DFT results

Compound & Space group & Case & Functional & Remark & Result & observed \\
\hline
orthorhombic Fe₄Co & No. 69 & +3% uniaxial strain along [100], other dimensions held & MEAM (force field) & - & strain energy 7.223 meV/atom; uniaxial stress σ (positive in tension) 6.412 GPa & - \\
tetragonal MnPtNi₆ & No. 123 & - & LAK & doubtful: it includes the strain energy of another functional's geometry & formation energy -0.10 eV atom⁻¹ & - \\
alpha-CsCl & Pm-3m & -0.75% biaxial strain in the (110) plane & DFT-PBE & - & density ρ 3.791 g/cm^3; average nearest-neighbor distance 3.615 Å; shortest Cl–neighbor distance in the first coordination shell 3.615 Å; d_max from Cl to its first coordination shell 3.648 Å; strain component in the direction normal to (110) 0.612 % & unstrained CsCl (Pm-3m): density = 3.988 g/cm³ (single crystal, 298 K) \\
monoclinic Rb₂GeS₃ & No. 12 & +0.5% biaxial strain in the (100) plane & DFT-PBE & - & lattice constant a 13.77 Å; lattice parameter b 7.037 Å; length of lattice vector c 9.931 Å; density ρ 2.892 g/cm^3; average nearest-neighbor distance 2.608 Å; shortest S–neighbor distance in the first coordination shell 2.187 Å & - \\